Simulation summary

With r2SCAN+rVV10, we obtain for the (101) surface of Y4SnTe3 (I4/mmm) (ending in YTe over YTe and YSn and, on the other side, ending in YTe over YSn) an average surface energy of 0.88 J m-2 and a directionally averaged mean tensile surface stress f of 0.9 N/m. With r2SCAN with HSE06 band edges, we obtain for Ge_Mg in Mg₆GeO₈ (Fm3̄m) (remark: further charges may be stable) a zero-phonon line energy E_ZPL for capture of a hole by the defect with charge 0 of 3.80 eV, a Franck–Condon shift for hole capture at charge 0 of 1.35 eV, a mean energy of the phonons coupled to hole capture by a centre of charge 0 of 69 meV, a lower bound to the Huang-Rhys S factor for hole capture at a centre in charge state 0 of 19.6, a classical barrier for nonradiative hole capture in charge state 0 of 1.11 eV and a peak emission energy E_em for hole capture at charge 0 (if radiative) of 2.45 eV. With HSE06 on a learned potential's paths, we obtain for Mg hopping between interstitial positions in Bi₂Mg₂Sr (P3̄m1) (ion charge: 2, path: the easiest) a barrier height for migration of 0.69 eV. Calculations on the (101̄2) facet of 4H-MnSrO₃ (P6₃/mmc) (half a layer of O termination above Mn, from the bulk band edges) with HSE06 yield an electron affinity χ of 3.5 eV. With r²SCAN, we obtain for the (001) facet of Ag₂Ca₆Sr (C2/m) (Sr termination above Ca and, on the other side, Ca termination above Ca and Ag) an average surface energy of 0.50 J m-2 and a directionally averaged mean tensile surface stress f of 0.3 N/m. Calculations on the (001) surface of Ba4MnGa2S6F4 (Cmce) (ending in half a plane of F over Ga, from the bulk band edges) with r²SCAN yield an electron affinity χ of 2.5 eV. Calculations on the (100) facet of monoclinic Cr₃Se₄ (C2/m) (Cr termination above Se) with r²SCAN yield a shift of the outer Cr atoms toward the vacuum, relative to the slab midplane of -2.62 Å. Calculations on AlGeS (R3̄m) with r2SCAN+rVV10 yield an out-of-plane distance between a layer's outermost nuclei of 7.70 Å, a relaxation strain of the exfoliated layer of -0.2 %, an interlayer spacing in the crystal of 10.88 Å and a nearest atom-pair distance across the interlayer gap of 3.86 Å.